{"formula": "hexagonal LiPd2Be13B2", "sg": "P-6m2, No. 187", "case": "(0001) facet", "xc": "DFT (r2SCAN)", "specific surface energy [J m⁻²]": 1.8}
{"formula": "orthorhombic La4Cu2O9", "sg": "Pbcn, No. 60", "case": "(010) facet", "xc": "r2SCAN+U", "specific surface energy [J m⁻²]": 1.0}
{"formula": "rhombohedral Rb6ZnTl6Sn6", "sg": "R-3, No. 148", "case": "(10-11) facet", "xc": "DFT (r2SCAN)", "specific surface energy [J m⁻²]": 0.2}
{"formula": "NaTaO3", "sg": "R3c", "case": "(02-21) surface", "xc": "DFT (r2SCAN)", "specific surface energy [J m⁻²]": 1.3}
{"formula": "LuCuO2", "sg": "P63/mmc", "case": "(20-21) surface", "xc": "DFT (r2SCAN)", "remark": "may be polar", "specific surface energy [J m⁻²]": 1.1}
{"formula": "monoclinic Mg2AlF7", "sg": "C2/m, No. 12", "case": "(100) facet", "xc": "DFT (r2SCAN)", "specific surface energy [J m⁻²]": 0.4}
{"formula": "HfIrSn", "sg": "P-62c", "case": "(10-12) surface", "xc": "DFT (r2SCAN)", "specific surface energy [J m⁻²]": 1.6}
{"formula": "rhombohedral Re4Al3", "sg": "R-3, No. 148", "case": "(11-20) facet", "xc": "DFT (r2SCAN)", "specific surface energy [J m⁻²]": 2.1}
{"formula": "tetragonal LaIr2Si2", "sg": "I4/mmm, No. 139", "case": "(001) facet", "xc": "DFT (r2SCAN)", "specific surface energy [J m⁻²]": 1.4}
{"formula": "TlAgTe", "sg": "Pnma", "case": "(301) surface", "xc": "r2SCAN+rVV10", "remark": "perhaps lowered by a distortion", "specific surface energy [J m⁻²]": 0.4}
{"formula": "KNa2AlF6", "sg": "R3", "case": "(10-14) surface", "xc": "DFT (r2SCAN)", "specific surface energy [J m⁻²]": 0.6}
{"formula": "Sc3Se4", "sg": "C2/m", "case": "(31-1) surface", "xc": "DFT (r2SCAN)", "specific surface energy [J m⁻²]": 0.5}
{"formula": "monoclinic GeSiB5", "sg": "C2, No. 5", "case": "(100) facet", "xc": "r2SCAN+rVV10", "specific surface energy [J m⁻²]": 2.2}
{"formula": "zircon-type thorium orthogermanate", "case": "(310) facet", "xc": "DFT (r2SCAN)", "specific surface energy [J m⁻²]": 1.1}
{"formula": "orthorhombic LuHf3Be4Ge4", "sg": "Fmm2, No. 42", "case": "(100) facet", "xc": "DFT (r2SCAN)", "specific surface energy [J m⁻²]": 2.0}
{"formula": "trigonal tin ditelluride", "sg": "P-3m1, No. 164", "case": "(01-13) facet", "xc": "r2SCAN+rVV10", "specific surface energy [J m⁻²]": 0.3}